DFT results

Calculations on Mg3S2Se (Immm) with r2SCAN+D3(BJ) yield a lowest optical phonon at the zone centre (negative if imaginary) of 130.2 cm⁻¹, a mean electronic relative permittivity of 5.184 and a long-wavelength refractive index (mean over directions) of 2.277.
Calculations on TaRh (No. 10) with DFT-PBEsol yield a lowest optical phonon at the zone centre (negative if imaginary) of 55.73 cm⁻¹.
With PET-MAD-S 1.6 (machine-learned potential), we obtain for AgAlSeTe (I212121) a lowest optical phonon at the zone centre (negative if imaginary) of 29.19 cm⁻¹.
Calculations on Mg3Y3PdSi2 (No. 189) with PET-OMat-S (machine-learned potential) yield a lowest optical phonon at the zone centre (negative if imaginary) of 112.8 cm⁻¹.
With Stillinger-Weber (force field), we obtain for CdZn4S2Te3 (R3m) a lowest optical phonon at the zone centre (negative if imaginary) of 39.12 cm⁻¹.
Calculations on CoPt4Ni (No. 123) (+2.25% strain applied along the [100] axis) with DFT (r2SCAN) yield a lowest optical phonon at the zone centre (negative if imaginary) of 59.32 cm⁻¹.
With hybrid DFT (HSE06), we obtain for Ni2CuGa (P4/mmm) (+4.5% shear strain between [110] and [001]) a lowest optical phonon at the zone centre (negative if imaginary) of 146.4 cm⁻¹.
With DFT-PBEsol, we obtain for NbRh2Al3 (No. 123) (-2% isotropic strain within the (001) plane) a lowest optical phonon at the zone centre (negative if imaginary) of 116.6 cm⁻¹.